First-principles data

crystal, symmetry, system, method, remark, result
AlH(CH3)Cl(ads) → AlH(CH3)(ads) + Cl(ads) on NiAl(110) with mixed Al/Ni termination, -, -, r2SCAN+rVV10//rev-vdW-DF2, this method puts whole depositions too far uphill, reaction energy (each species adsorbed separately) 0.35 eV
the reaction cyclo[CH(O)CH2CH2CHCHCH2CH2CH]* → cod* + O* on Cu(111), -, "cod: 1,5-cyclooctadiene", rev-vdW-DF2, not checked against measurements, reaction energy (each species adsorbed separately) -0.02 eV
adsorbed Mo(C2H4)Br3 on Mo(110), -, -, rev-vdW-DF2, "this method missed its lab check; some starts fell apart, so it may be short-lived", "formation energy (against Mo(s), HBr(g), CH4(g) and H2(g)) -4.55 eV"
"Ru(0001), with a quarter layer of O in hcp hollows (2×2)", -, "Hf atom (bonded to 4 I, and to O and 2 Ru of the surface) of intact adsorbed HfI4, coverage 0.99 per nm²", r2SCAN ΔSCF on r2SCAN+rVV10 geometries, "its lab check passed, but had no case like this; partly dissociated, with a bond stretched by over 18%; its calibration, in a metal, may not carry over; a bond of the surface opens; less sure for a transition metal in a compound", "core-level Hf 4f7/2 binding energy (from the Fermi level, calibrated to one measured line) 15.59 eV"
polar orthorhombic (Pca21) Hf0.5Zr0.5O2 with Mg on 3.12% of the cation sites and compensating vacancies on 1.56% of the O sites, -, "(111) film at +1% biaxial strain, one quasi-random Zr16Hf15MgO63 cell", r2SCAN+rVV10, -, effective coordination number of O 3.4; mean bond length of O 2.140 Å
amorphous Al2O3 with 7.2×10¹⁴ OH/cm², -, "reaction CoCp(CO)2 → Co(CO)2* + C5H5* (CoCp(CO)2 = dicarbonyl(cyclopentadienyl)cobalt), simulation cell cross-section 1.11 nm²", optB88-vdW//r2SCAN+rVV10, not checked against measurements; one patch of a glass that a learned potential made; other bonds change too; the product is barely a minimum; the slab has a lower form, reaction energy (from the separated reactants to the adsorbed products) 1.23 eV
Si(100)-(2×1)-H with singly H-terminated dimer atoms, -, "reaction Si-H* + HfCp(NMe2)3 → Si-NMe2* + HfH(C5H5)(NMe2)2 (ligand's swap with surface hydrogen), periodic surface cell, 1.18 nm²", r2SCAN+rVV10, not checked against measurements, "adsorption energy before reaction (negative if bound) -0.66 eV; reaction energy (from the separated reactants to the separated products) 0.35 eV; reaction energy (from the separated reactants to the adsorbed products, before desorption) -0.25 eV; desorption energy of the gaseous product 0.60 eV"
gaseous PMe2, -, name: dimethylphosphorus, ωB97M-V//ωB97X-D3(BJ), -, P 3p share of the extra electron's orbital in the relaxed anion 90 %; H 1s share of the extra electron's orbital in the relaxed anion 8 %; root-mean-square radius of the extra electron's orbital in the relaxed anion 1.8 Å
amorphous Si3N4 with 4.3 NH2 and 4.3 NH per 100 Å² of surface, -, "reaction Ru(dmbd)(CO)3 → RuC9H10O3(NH2)* (in which the surface's Si-N bond parts, with what it took from the surface in brackets; Ru(dmbd)(CO)3 = tricarbonyl(2,3-dimethylbutadiene)ruthenium) at a full inhibitor layer of acetic acid (bound by AcOH + NH2* → C2H3O2* + NH3; 4.3 per nm²), 1.16 nm² supercell, gas pressure 10 Pa", transition-state theory on HSE06-D3(BJ)//r2SCAN+rVV10, not checked against measurements; its edge-sharing tetrahedra may be unusually reactive; one patch of a glass that a learned potential made; the slab has a lower form; with estimated vibrations, "log10 of the net rate per site in s⁻¹, ignoring competing reactions (150 °C) -15.8; log10 of the net rate per site in s⁻¹, ignoring competing reactions (250 °C) -13.4; log10 of the net rate per site in s⁻¹, ignoring competing reactions (350 °C) -12.1"
bond cleavage in CH3C(CH3)NH* yielding CH3C(CH3)N* + H* on ε-TaN(10-11) terminated by N atoms, -, -, RPBE//rev-vdW-DF2, not checked against measurements, reaction energy (each species adsorbed separately) -0.64 eV
iridium, "Fm-3m, No. 225", "Hf diffusion via vacancies, replacing iridium, with an iridium-site vacancy as its partner", optB86b-vdW on r2SCAN geometries, not checked against measurements, migration barrier (in all three dimensions) 2.46 eV; top of the highest hop in which the guest moves (above the lowest guest-vacancy pair) 1.66 eV; solute-vacancy binding energy (positive if they attract) 0.00 eV
TiN(001)/a-Al2O3/TiN(001) stack with 5.2 extra O atoms per nm², -, O atom (bonded to 3 Al at 1.75 to 1.88 Å; 3.6 Å into the amorphous Al2O3 from the electrode's outer plane) in a stack, PBEsol ΔSCF on r2SCAN geometries, "atoms' shifts narrowly missed their lab check; one small model of the interface; the stack has a lower, rebuilt form; the shift's zero is unsure by a few tenths of an eV", core-level O 1s binding-energy shift (relative to the mean line 3 to 5.5 Å from the metal in the amorphous Al2O3) -0.70 eV; initial-state part of the O 1s shift (relative to the mean line 3 to 5.5 Å from the metal in the amorphous Al2O3) -0.73 eV; final-state (screening) part of the O 1s shift (relative to the mean line 3 to 5.5 Å from the metal in the amorphous Al2O3) 0.03 eV
"t-Hf0.5Zr0.5O2 (101) slab in vacuum (P42/nmc, 6 cation layers)", -, "indexed on a 3.6 × 3.6 × 5.2 Å cell, Hf and Zr in alternate planes, bare, doped with 2 Y for Hf and 1 O vacancy per 45 Å² cell, dopants in the outermost cation layer", r2SCAN+rVV10, not checked against measurements; the doped film is only metastable; the k-mesh can miss a band edge, ionisation energy (face near the dopants) 6.93 eV; ionisation energy (far face) 7.07 eV; electron affinity (face near the dopants) 2.63 eV; electron affinity (far face) 2.77 eV; calculated band gap (counting any surface states) 4.3 eV
α-cristobalite SiO2(101) surface with 4.9 single silanols/nm², -, "etch step (*O)3SiCl + HF(g) → (*O)3SiF + HCl(g) (HF replacing Cl), supercell cross-section 1.63 nm²", r2SCAN+rVV10, this method missed its lab check on barriers; a higher saddle may lie on the way, activation barrier (from the adsorbed state) 1.81 eV; transition-state energy (relative to the separated reactants) 1.09 eV; reverse barrier (from the adsorbed products) 1.96 eV
CsCl-type ScAl(110) with one adsorbed O atom per cell, -, 128 Å² surface cell, r2SCAN + Boltzmann transport, this method missed its lab check on pure metals; the bare face reconstructs in this cell, "diffuseness 1 - p of electron scattering (share of drift momentum lost, 0 if specular) 0.226; added resistivity times thickness per surface of a thick film (averaged over current directions) 8.53 μΩ cm nm; added resistivity times thickness per surface of a thick film (current along [001]) 7.25 μΩ cm nm; added resistivity times thickness per surface of a thick film (current along [1-10]) 9.78 μΩ cm nm; diffuse-scattering cross-section per defect 23.7 Å²; rise in resistivity times thickness over the clean surface's, scaled to one defect per nm² 8.94 μΩ cm nm"
amorphous InGaZnO4 of low density (5.24 g/cm³), -, "Zn atom (bonded to 4 O at 1.94 to 2.02 Å), defect-free, quenched sample 2", HSE06 on r2SCAN geometries, such values missed their lab check; a learned potential made the glass, quadrupole coupling C_Q of ⁶⁷Zn 53.8 MHz